{"formula": "Rh6CaAs4", "sg": "No. 187", "case": "substitutional Sn impurity at the As site (9-fold site), 1 in 12", "xc": "MACE-MPA-0 (machine-learned potential)", "substitutional energy [eV]": 0.38}
{"formula": "Fe4MnSc", "sg": "No. 216", "case": "substitutional Ru impurity at the Fe site, 1 in 16", "xc": "PET-OMat-S (machine-learned potential)", "substitutional energy [eV]": -0.01}
{"formula": "2H-niobium disulfide", "case": "substitutional Ir impurity at the Nb site, 1 in 8", "xc": "rVV10", "substitutional energy [eV]": 1.78}
{"formula": "HfNbWC3", "sg": "P3m1", "case": "Sc substituting for Hf, 1 in 4", "xc": "PET-MAD-S 1.6 (machine-learned potential)", "remark": "doubtful: the cells may differ in a second way, such as a distortion that only some of them made, so their differences needn't come from the stated change", "substitutional energy [eV]": -0.01}
{"formula": "Co4YLa", "sg": "No. 47", "case": "substitutional Ni impurity at the Co site (site 2 of 2), 1 in 16", "xc": "MACE-MPA-0 (machine-learned potential)", "substitutional energy [eV]": -0.27}
{"formula": "In2Ca6O", "sg": "No. 225", "case": "substitutional C impurity at the O site, 1 in 4", "xc": "r2SCAN", "substitutional energy [eV]": 6.68}
{"formula": "InAuHf", "sg": "No. 216", "case": "substitutional Cd impurity at the Au site, 1 in 16", "xc": "WC", "remark": "doubtful: it includes the strain energy of another functional's geometry", "substitutional energy [eV]": 2.06}
{"formula": "Al2BAs3", "sg": "No. 119", "case": "substitutional Si impurity at the B site, 1 in 5", "xc": "PET-OMat-S (machine-learned potential)", "substitutional energy [eV]": -0.76}
{"formula": "ZrSnPtS6", "sg": "P3m1", "case": "In substituting for Zr, 1 in 4", "xc": "r²SCAN+D3(BJ)", "substitutional energy [eV]": 4.71}
{"formula": "A15 V3Ge", "sg": "No. 223", "case": "substitutional Rh impurity at the Ge site, 1 in 8", "xc": "MACE-MPA-0 (machine-learned potential)", "substitutional energy [eV]": 0.07}
{"formula": "Ba2LaRuO6", "sg": "P-1", "case": "Rb substituting for Ba, 1 in 6", "xc": "MACE-MPA-0+D3(BJ) (machine-learned potential)", "remark": "not the ground state", "substitutional energy [eV]": 2.95}
{"formula": "In8Cu2AgNi", "sg": "No. 21", "case": "substitutional Cd impurity at the Cu site (next to 8 In and 2 Ni), 1 in 6", "xc": "PBEsol", "substitutional energy [eV]": 0.46}
{"formula": "Rb2Ag4S3", "sg": "C2/m", "case": "Se substituting for S (site 2 of 3), 1 in 12", "xc": "MS0", "remark": "doubtful: it includes the strain energy of another functional's geometry", "substitutional energy [eV]": -0.06}
{"formula": "AlZr6Te2", "sg": "No. 157", "case": "substitutional Se impurity at the Te site, 1 in 6", "xc": "r²SCAN+SOC", "substitutional energy [eV]": -0.49}
{"formula": "Fe3Ta2Ti", "sg": "No. 123", "case": "substitutional Mn impurity at the Fe site (14-fold site), 1 in 12", "xc": "r2SCAN", "remark": "doubtful", "substitutional energy [eV]": 0.02}
{"formula": "Bi2In2Sb2Te9", "case": "Mg substituting for Bi in a sheet, 1 in 4", "xc": "r2SCAN", "remark": "doubtful: it includes the strain energy of another functional's geometry", "substitutional energy [eV]": -0.85}
{"formula": "cupric oxide", "sg": "No. 131", "case": "substitutional Au impurity at the Cu site, 1 in 16", "xc": "PBEsol", "substitutional energy [eV]": 1.36}
{"formula": "Ga2Mo2C", "sg": "No. 194", "case": "substitutional Ge impurity at the Ga site, 1 in 16", "xc": "rev-vdW-DF2", "remark": "doubtful: it includes the strain energy of another functional's geometry", "substitutional energy [eV]": 0.07}
{"formula": "Zn3Ca5", "sg": "No. 69", "case": "substitutional Mg impurity at the Zn site (site 2 of 3), 1 in 12", "xc": "r²SCAN+SOC", "remark": "doubtful: it includes the strain energy of another functional's geometry", "substitutional energy [eV]": 0.73}
{"formula": "zinc telluride", "sg": "No. 181", "case": "substitutional C impurity at the Zn site, 1 in 12", "xc": "r2SCAN", "substitutional energy [eV]": 5.72}
{"formula": "Ga7P3As3Sb", "sg": "No. 160", "case": "substitutional Sn impurity at the Ga site (site 5 of 7), 1 in 21", "xc": "BEEF-vdW", "remark": "doubtful: it includes the strain energy of another functional's geometry", "substitutional energy [eV]": 1.26}
{"formula": "Pb3Zr5", "sg": "No. 193", "case": "substitutional Hf impurity at the Zr site (8-fold site), 1 in 20", "xc": "PBEsol", "substitutional energy [eV]": 0.34}
{"formula": "Ti3Se", "sg": "No. 1", "case": "substitutional S impurity at the Se site, 1 in 8", "xc": "r²SCAN+D3(BJ)-ATM", "substitutional energy [eV]": -0.86}
{"formula": "PtZrHfSe6", "sg": "No. 156", "case": "substitutional P impurity at the Se site (site 6 of 6), 1 in 24", "xc": "PET-MAD-S 1.6 (machine-learned potential)", "remark": "doubtful: it includes the strain energy of another functional's geometry", "substitutional energy [eV]": 0.80}
{"formula": "PdTi4S8", "sg": "No. 12", "case": "substitutional Br impurity at the S site (site 1 of 3), 1 in 16", "xc": "PBEsol", "substitutional energy [eV]": 0.12}
{"formula": "MgRu2Ge2", "sg": "P4/mbm", "case": "Fe substituting for Ru, 1 in 12", "xc": "BEEF-vdW", "remark": "doubtful: it includes the strain energy of another functional's geometry", "substitutional energy [eV]": 0.67}
{"formula": "Mo4GaSe8", "sg": "I-4m2", "case": "S substituting for Se (3-fold site), 1 in 16", "xc": "r²SCAN+D3(BJ)-ATM", "remark": "doubtful: it includes the strain energy of another functional's geometry", "substitutional energy [eV]": -0.85}
{"formula": "AlGa3P2As2", "sg": "No. 38", "case": "substitutional Si impurity at the As site, 1 in 8", "xc": "rev-vdW-DF2", "remark": "doubtful: it includes the strain energy of another functional's geometry", "substitutional energy [eV]": 1.52}
{"formula": "In3MoZr4", "sg": "No. 123", "case": "substitutional Hf impurity at the Zr site (13-fold site), 1 in 16", "xc": "OFR2", "remark": "doubtful: it includes the strain energy of another functional's geometry", "substitutional energy [eV]": 0.00}
{"formula": "Ti2Ge", "sg": "No. 129", "case": "substitutional Hf impurity at the Ti site (5-fold site), 1 in 16", "xc": "HSE06", "substitutional energy [eV]": -0.22}
{"formula": "La3Bi2S", "sg": "P-3m1", "case": "Se substituting for S, 1 in 4", "xc": "HSE06", "substitutional energy [eV]": 0.09}
{"formula": "SnGe2Si3N8", "sg": "R-3m", "case": "P substituting for N (next to 1 Ge and 3 Si), 1 in 16", "xc": "MACE-MPA-0 (machine-learned potential)", "substitutional energy [eV]": 3.32}